Simulation summary

AlN (aluminium nitride), substitutional Pt on the Al site (Pt_Al), charge +1, spin 1, about C3v symmetry, nucleus: Al with 4 N at 1.88 to 1.90 Å, 5.39 Å from the atom with the most spin, mean of 3 alike; HSE (remark: the isotropic part lacks core polarization); ²⁷Al principal hyperfine constant A_ii (smallest in magnitude): 0.00 MHz; aluminum-27 A-tensor principal value ranked second by magnitude: -0.49 MHz; aluminum-27 A-tensor principal value with the largest magnitude: -0.55 MHz
aqueous oxidation of the Si-Si bond of SiH(NH2)2-SiH3 (a cluster model of silicon-rich nitride) by HO2⁻, 3 addl. explicit H2O, 1 M etchant, alt. path (not lowest found), stepwise oxidation; LC-ωPBE-D3(BJ)/SMD//B3LYP-D4 (remark: this method missed its lab check); Gibbs free energy barrier at 25 °C (largest rise from the reactants or any preceding minimum): 82.5 kJ mol⁻¹
underdense amorphous InGaZnO4 of density 4.75 g/cm³, metal with a share of the trapped electrons at an O vacancy holding one H (charge -1; with two electrons trapped on metals); r2SCAN ΔSCF (remark: not checked against measurements; a learned potential made the glass; without the cell's charged background, about 0.2 eV higher per unit of positive charge; most sites may ionize in a larger cell; some sites aren't minima in HSE06; some sites include a lasting rearrangement of the glass; most sites are probably less stable than at charge +1); avg. ΔBE(In 3d) (30 In sites, vs. mean In BE of the defect-free film): -0.59 eV; In 3d binding energy minus its mean value in the defect-free film (minimum over 30 In sites): -1.32 eV; shift in In 3d core-electron binding energy (ΔCEBE) from the In average of the film without defects, maximum of 30 indium sites: 0.12 eV; mean In 3d core-level binding-energy shift over the 10 sites bonded to 3 O (relative to the In mean in the defect-free film): -0.63 eV
gaseous LaCl3(thf), name: trichloro(tetrahydrofuran)lanthanum; binary-encounter-Bethe (BEB) theory on Hartree-Fock orbitals with an ωB97M-V threshold (remark: not checked against measurements); Maxwellian-averaged ionization rate coefficient at an electron temperature of 2 eV: 4.7e-16 m³/s; Maxwellian-averaged ionization rate coefficient at an electron temperature of 3 eV: 4.4e-15 m³/s; Maxwellian-averaged ionization rate coefficient at an electron temperature of 5 eV: 3.1e-14 m³/s; Maxwellian-averaged ionization rate coefficient at an electron temperature of 10 eV: 1.7e-13 m³/s
cubic RuSi (ruthenium monosilicide) (space group Pm-3m, #221), vacancy-assisted Pt migration, substitutional on the Ru site, paired with V_Ru; r²SCAN; Bader charge on Pt at the saddle point: -1.32 e; μ(Pt) at the transition state: 0 μB; relaxation volume at the saddle point: 5.8 Å3; nearest platinum-silicon distance at the transition state: 2.53 Å; nearest platinum-ruthenium distance at the transition state: 2.85 Å
low quartz (silicon(IV) oxide), vacancy-S pair (V_Si–S_O), charge +1, spin 1/2, about C1 symmetry, nucleus: Si with 4 O at 1.58 to 1.82 Å, part of the defect, 5.61 Å from the atom with the most spin; r2SCAN on HSE06 geometries (remark: this charge is never the stable one); atomic spin population (Voronoi partitioning): 0.000 electrons
HCl* on Al-terminated D0₂₃ (tI16) ZrAl3(110); detailed balance with unit sticking on r2SCAN+rVV10//rev-vdW-DF2 (remark: the same calculation in rev-vdW-DF2 missed its lab check on binding energies); base-10 logarithm of the desorption rate constant in s⁻¹ at 200 °C: 11.3; base-10 logarithm of the desorption rate constant in s⁻¹ at 300 °C: 11.7; base-10 logarithm of the desorption rate constant in s⁻¹ at 400 °C: 11.9
one NO molecule on free-standing graphene with a six-atom hole (one ring) whose 6 rim atoms each carry one H, in its physisorption well; r2SCAN+rVV10; minimum distance between O of the molecule and C of the sheet: 3.04 Å; minimum distance between O of the molecule and H of the sheet: 2.65 Å; molecular N-O bond length: 1.166 Å; largest sheet-atom displacement: 0.35 Å; magnetic moment from the integrated net spin density: 1 μB
adsorbed Al(CH3CH(CH2)CH3)2[MeC(NMe)2] on the aluminum/cobalt-terminated (110) surface of CoAl, Me-amd: N,N'-dimethylacetamidinate; optB88-vdW//rev-vdW-DF2 (remark: the same calculation in rev-vdW-DF2 missed its lab check on binding energies; the program warned about an electronic state); harmonic-oscillator adsorption free energy at 10 Pa, 300 °C: -0.14 eV; harmonic-oscillator adsorption free energy at 10 Pa, 400 °C: 0.22 eV
orthorhombic PdSi (palladium monosilicide) (space group Pnma, #62), cleavage along the (001) plane, MnP-type, b < a < c setting, stepped fracture surface in a 6.56 Å by 6.56 Å cell with a 116° angle between its edges; r²SCAN (remark: not checked against measurements); Griffith work of fracture after relaxation (both fracture surfaces together, lowest-energy structure identified by r2SCAN): 2.62 J/m²
Mo(110)-(2×1) with 0.5 ML of O in threefold hollow sites, surface Mo atom (bonded to O and 10 Mo, and to O of the adsorbate; 1.0 Å below the adsorbate-free surface's top heavy atom) beside intact adsorbed tricarbonyl(1,3-cyclohexadiene)ruthenium, adsorption density 0.89 nm⁻²; r2SCAN ΔSCF on r2SCAN+rVV10 geometries (remark: its lab check passed, but had no case like this; a bond of the surface opens); Mo 3d5/2 BE (vs. E_F, one-point calibration to experiment): 228.28 eV; Mo 3d5/2 binding energy shift relative to the substrate peak: 0.38 eV; initial-state Mo 3d5/2 chemical shift referenced to the substrate signal: 0.51 eV; final-state contribution to the Mo 3d5/2 core-level shift relative to the substrate peak: -0.13 eV
pre-reactive complex for gas-phase ligand exchange between ScBr3 and SiH2Cl2 to form ScHBr2 and SiHBrCl2, singlet state; ωB97X-D3(BJ); d(Sc–Br) for the bond broken by the reaction: 2.44 Å; MBO of the Sc–Br bond that breaks in the reaction: 0.99; d(Si–H) for the bond broken by the reaction: 1.47 Å; MBO of the Si–H bond that breaks in the reaction: 0.94; r(Sc–H) for the bond made in the reaction: 3.31 Å; scandium-hydrogen bond order from Mayer analysis for the bond that the reaction forms: 0.00
exchange reaction TiH2Cl2(g) + SiH4(g) → TiH3Cl(g) + SiH3Cl(g); collision-limit rate theory on PW6B95-D3(BJ)//ωB97X-D3(BJ) (remark: not checked against measurements; no saddle was found, and the real rate may be far lower; the pair may lose H2 instead; one step's saddle wasn't found in DFT); log10 of an upper limit on the rate constant (cm³ molecule⁻¹ s⁻¹) at 100 °C in the high-pressure limit: -26.2; log10 of an upper limit on the rate constant (cm³ molecule⁻¹ s⁻¹) at 200 °C in the high-pressure limit: -22.5; log10 of an upper limit on the rate constant (cm³ molecule⁻¹ s⁻¹) at 300 °C in the high-pressure limit: -20.1; log10 of an upper limit on the rate constant (cm³ molecule⁻¹ s⁻¹) at 400 °C in the high-pressure limit: -18.3
Al at the Σ9 (114)[1-10] symmetric tilt grain boundary in bcc W, substituting for W, 1.17 solute atoms per nm²; PBEsol + Landauer transport (remark: the same calculation in r2SCAN missed its lab check on pure metals' clean boundaries; the functionals differ widely on the added resistance; may not be converged); increase in resistance-area product over the clean boundary: 0.030 fΩ m²; ASR (area-specific resistance): 1.26 fΩ m²; average probability of electron reflection: 54.6 %; area-normalized Landauer conductance: 0.4332 ×10¹⁵ S/m²
β-Si3N4(0001) with 6.0 NH2 and 6.0 NH per nm², one impact of a neutral 25 eV Ar atom, incident along the normal, on a line that passes 1.55 Å from H 0.1 Å above the top and 0.40 Å from H 0.8 Å below the top, slab at 0 K, at the moment of the greatest force on the projectile; r2SCAN+rVV10 on r2SCAN geometries (remark: not checked against measurements; one trajectory, not a mean); potential energy V (zero for the slab at rest with the projectile far away): 10.49 eV
monoclinic HfO2 (space group P21/c), Si on Hf's site next to Ti on Hf's site, charge 0, atom: Ti with 6 O at 1.83 to 2.28 Å, part of the defect; HSE06 ΔSCF on r2SCAN geometries (remark: such values missed their lab check, which had only other elements); Ti 2p XPS chemical shift vs. Ti on the Hf site (q = 0): -0.17 eV
Ru(dmbd)(CO)3 adsorbed on Al-terminated RuAl(100) precovered with 16.1 H per nm², 1.61 nm² cell, dmbd: 2,3-dimethylbutadiene; r2SCAN+rVV10//rev-vdW-DF2 (remark: the same calculation in rev-vdW-DF2 missed its lab check on clean surfaces); adsorption energy E_ads (negative = bound): -2.81 eV; ΔE_ads relative to the clean surface (positive = weaker adsorption): -1.57 eV
the reaction Ru(tmm)(CO)3* → Ru(tmm)(CO)2* + CO* on Ru(10-15) precovered with 8.9 O per nm², 1.69 nm² cell, tmm: trimethylenemethane; optB88-vdW//rev-vdW-DF2 (remark: the same calculation in rev-vdW-DF2 missed its lab check on clean surfaces' barriers; the layer has a lower arrangement that the search missed; the barrier may be far too high, as the path may not begin at the reactant's lowest pose; the layer rearranges into a higher form than its reference, and a lower one may exist; the search may have missed a lower arrangement of the layer); E_TS − E(gas-phase reactant): -2.29 eV
reaction 5 MoCl5(g) + 3/2 Si2Cl6(g) + 17 H2(g) → Mo5Si3(s) + 34 HCl(g); ωB97M-V with measured sublimation enthalpies and rev-vdW-DF2's formation energy of the solid (remark: this method missed its lab check); reaction enthalpy at 298 K: -2.13 eV
V_O–N complex near the a-Al2O3/a-InGa3Zn2O8 interface, within non-crystalline InGa3Zn2O8, 4.9 Å from interface no. 1; TASK (remark: one site in one model; one charge is only metastable; the glass itself may hold the carrier; the defect moves or rebonds away from this site; a nearby site is lower; a lower state of another sort isn't counted; includes a wider rearrangement of the stack; its depth differs with its charge; the same calculation in HSE06 missed its lab check); defect level (+5/+3) above E_V of a-InGa3Zn2O8: -0.01 eV
cubic Ir (iridium) (space group Fm-3m, #225), Co impurity on the (111) surface, unreconstructed stepped (332) surface, 12.5 Å wide terraces, close-packed B steps with triangular microfacets, decorated with one Co adatom every 8.1 Å along the edge; GGA-PBEsol; height h above the ideal (unrelaxed) step edge: -0.25 Å; lateral position relative to the bulk-terminated step edge (lower-terrace side positive): 2.11 Å; closest Co-Ir contact: 2.41 Å
gaseous BMe2(SiMe3), name: dimethyl(trimethylsilyl)borane; r2SCAN-D4//ωB97X-D3(BJ) (remark: not checked against measurements; more diffuse functions might bind the anion more; the ion is at best metastable); electron affinity (adiabatic): 0.10 eV; anion vertical detachment energy: 0.41 eV
HfO2/SiO2/Si(110), O atom (bonded to 3 Hf at 2.00 to 2.20 Å; 2.7 Å from the defect's centre; 4.8 Å into the amorphous HfO2 from the SiO2/HfO2 interface nearest the channel's lower face) at interstitial H (charge -1; 3.7 Å into the amorphous HfO2 from the SiO2/HfO2 interface nearest the channel's lower face) in a stack; PBEsol ΔSCF on HSE06 geometries (remark: atoms' shifts narrowly missed their lab check; one small model of the interface; includes a wider rearrangement of the stack; includes this model's interface dipole); ΔE_B(O 1s) relative to the average inside the defect-free amorphous SiO2 on the upper channel surface: -1.50 eV; initial-state part of the O 1s shift relative to the mean line inside the amorphous SiO2 on the channel's upper face without the defect: -0.28 eV; final-state ΔE_B of O 1s relative to the mean line in amorphous SiO2 on the channel's upper surface without the defect: -1.22 eV
Pca2₁ Hf0.5Zr0.5O2 with 6.25% Sc on cation sites and 3.12% Cl on anion sites, zero external stress, single Hf15Zr15Sc2O62Cl2 SQS cell, concerted ferroelectric switching by O migration across the cation layers via Pbcm; LDA (remark: not checked against measurements); ferroelectric switching barrier: 124.0 meV per formula unit; relative energy of the reversed state (initial state = 0, dopants not redistributed): 2.3 meV per formula unit; c-axis spontaneous polarization, half the polarization change on switching: 62.3 μC/cm²